Calculated properties

Formula  System  Method  Remark  Infrared intensity (per cell, field normal to the surface) [km/mol]
amorphous SiO2 with 4.1 Si-CH3 per nm²  band of the antisymmetric Si-C stretch of CH3 bonded to Si (mixed with the rock of CH3 bonded to Si; motion of the slab's own bonds; one mode per cell), in-plane cell area of 1.5 nm²  rev-vdW-DF2  not checked against measurements; one small patch, and a learned potential made the glass  10